formula	symmetry	theory	result
Ba2CuAgAs2	P-6m2	r2SCAN+rVV10	mean Bader basin volume V_Bader of Ba 26.6 Å3; mean Bader basin volume V_Bader of Cu 19.3 Å3; mean Bader basin volume V_Bader of Ag 23.2 Å3; mean Bader basin volume V_Bader of As 30.5 Å3
Rb2ZnCl4	Pnma	r2SCAN+rVV10	rate of change of the band gap with pressure 52.9 meV/GPa; computed volumetric deformation potential of the energy gap -0.87 eV; computed V(∂Eg^dir/∂V) -0.87 eV; incompressibility K 16.4 GPa
Sc2ZrAu2	P4/mbm	r2SCAN	λ at the reflectance dip 390 nm; reflectance at the dip minimum 38 %
Zn6Sb	P4/mmm	r2SCAN	unscreened Drude plasma energy 8.37 eV; minimum unscreened ħω_p over polarizations 8.17 eV; lowest-energy plasmon 12.93 eV; −Re(ε)/Im(ε) at a wavelength of 633 nm 1.3; solar-weighted absorptance of an optically thick sample 20 %; visible light transmission (VLT) through a 10 nm film 22 %